First-principles data

Task: estimate the LAK + Landauer transport result for Al at the symmetric (10-11)[1-210] tilt GB in Ru (hcp) (substituting for Ru, 1.52 solute atoms per nm²) (remark: the same calculation in r2SCAN missed its lab check on pure metals' clean boundaries; may not be converged).
Answer: impurity-induced excess boundary resistance (resistance × area) 0.183 fΩ m², RA 0.471 fΩ m², average probability of electron reflection 43.4 % and Landauer G/A 0.9220 ×10¹⁵ S/m²

Q: What does LAK + Landauer transport give for Ni substituting for Al at the Σ9 (221)[1-10] symmetric tilt grain boundary in CsCl-type NiAl (1.35 solute atoms per nm²) (remark: the same calculation in r2SCAN missed its lab check on pure metals' clean boundaries; a lower structure may exist; may not be converged)?
A: The impurity-induced excess boundary resistance (resistance × area) is 0.070 fΩ m², the RA is 1.25 fΩ m², the average probability of electron reflection is 56.9 % and the Landauer G/A is 0.4563 ×10¹⁵ S/m².

Q: What does LAK + Landauer transport give for O at the symmetric Σ11 (113)[1-10] tilt GB in face-centered cubic Cu (interstitial, 4.72 solute atoms per nm²) (remark: the same calculation in r2SCAN missed its lab check on pure metals' clean boundaries; may not be converged)?
A: The impurity-induced excess boundary resistance (resistance × area) is 0.626 fΩ m², the RA is 0.693 fΩ m², the average probability of electron reflection is 43.9 % and the Landauer G/A is 0.6344 ×10¹⁵ S/m².

Task: estimate the LAK + Landauer transport result for substitutional Cl on Ti sites at the (131) twin boundary in C54 TiSi2 (1.37 solute atoms per nm², with a the shortest axis and c the longest) (remark: the same calculation in r2SCAN missed its lab check on pure metals' clean boundaries; may not be converged).
Answer: impurity-induced excess boundary resistance (resistance × area) 0.040 fΩ m², RA 1.95 fΩ m², average probability of electron reflection 55.0 % and Landauer G/A 0.2825 ×10¹⁵ S/m²

Q: What does PBEsol + Landauer transport give for the Cl-decorated Σ7(321)/[-111] STGB in bcc-Mo (interstitial, 2.69 solute atoms per nm²) (remark: the same calculation in r2SCAN missed its lab check on pure metals' clean boundaries; may not be converged)?
A: The impurity-induced excess boundary resistance (resistance × area) is 0.328 fΩ m², the RA is 1.07 fΩ m², the average probability of electron reflection is 56.8 % and the Landauer G/A is 0.5323 ×10¹⁵ S/m².

Task: estimate the r2SCAN + Landauer transport result for a CsCl-type RuAl bicrystal with W-for-Ru substitution at its Σ5 (310)[001] symmetric tilt boundary (3.55 solute atoms per nm²) (remark: this method missed its lab check on pure metals' clean boundaries; may not be converged).
Answer: impurity-induced excess boundary resistance (resistance × area) 1.08 fΩ m², RA 3.48 fΩ m², average probability of electron reflection 81.9 % and Landauer G/A 0.2356 ×10¹⁵ S/m²

Q: What does PBEsol + SOC + Landauer transport give for Ti at the symmetric Σ11 (113)[1-10] tilt GB in face-centered cubic Ir (substituting for Ir, 8.16 solute atoms per nm²) (remark: the same calculation in r2SCAN missed its lab check on pure metals' clean boundaries; the solute hardly binds there; the solute's site lies off the boundary plane; may not be converged)?
A: The impurity-induced excess boundary resistance (resistance × area) is 0.904 fΩ m², the RA is 1.23 fΩ m², the average probability of electron reflection is 70.5 % and the Landauer G/A is 0.5719 ×10¹⁵ S/m².

Task: estimate the r2SCAN + Landauer transport result for substitutional S on the Mo site at the (112)[1-10] symmetric tilt grain boundary of C11b MoSi2 (1.22 solute atoms per nm²) (remark: this method missed its lab check on pure metals' clean boundaries; may not be converged; sensitive to the cell, as the crystal has few channels).
Answer: impurity-induced excess boundary resistance (resistance × area) 6.3 fΩ m², RA 21.2 fΩ m², average probability of electron reflection 73.3 % and Landauer G/A 0.03466 ×10¹⁵ S/m²

Task: estimate the LAK + Landauer transport result for B-doped Σ5 (210)[001] symmetric tilt grain boundary in fcc Rh (interstitial, 1.24 solute atoms per nm²) (remark: the same calculation in r2SCAN missed its lab check on pure metals' clean boundaries; may not be converged).
Answer: impurity-induced excess boundary resistance (resistance × area) 0.012 fΩ m², RA 0.314 fΩ m², average probability of electron reflection 42.7 % and Landauer G/A 1.359 ×10¹⁵ S/m²

Task: estimate the LAK + Landauer transport result for substitutional Al (Si site) at the (011) twin boundary of NiSi in the MnP structure (3.01 solute atoms per nm²) (remark: the same calculation in r2SCAN missed its lab check on pure metals' clean boundaries; the solute hardly binds there; the solute's site lies off the boundary plane; may not be converged).
Answer: impurity-induced excess boundary resistance (resistance × area) 0.5 fΩ m², RA 2.39 fΩ m², average probability of electron reflection 57.2 % and Landauer G/A 0.2393 ×10¹⁵ S/m²

Task: estimate the r2SCAN + Landauer transport result for Zn on the Cu site at the (101)[010] symmetric tilt grain boundary of θ-CuAl2 (4.34 solute atoms per nm²) (remark: this method missed its lab check on pure metals' clean boundaries; a lower structure of the clean boundary exists; the solute hardly binds there; the solute's site lies off the boundary plane; may not be converged).
Answer: impurity-induced excess boundary resistance (resistance × area) 0.061 fΩ m², RA 0.730 fΩ m², average probability of electron reflection 41.6 % and Landauer G/A 0.5700 ×10¹⁵ S/m²

Task: estimate the LAK + Landauer transport result for an interstitial carbon impurity at the 61.9° asymmetrical (1 -5 5)/(-7 -1 1) boundary (Σ = 17) in CoSi2 (fluorite structure) (site ranked 35 of 107 from the most stable by a learned potential, 0.99 solute atoms per nm²) (remark: the same calculation in r2SCAN missed its lab check on pure metals' clean boundaries; it moved off that site as it relaxed; may depend on the cell's size; may not be converged).
Answer: impurity-induced excess boundary resistance (resistance × area) 0.42 fΩ m², RA 3.51 fΩ m², mean reflection coefficient for electrons arriving from the (1 -5 5) grain 73.7 %, mean reflection coefficient for electrons arriving from the (-7 -1 1) grain 73.3 % and Landauer G/A 0.2093 ×10¹⁵ S/m²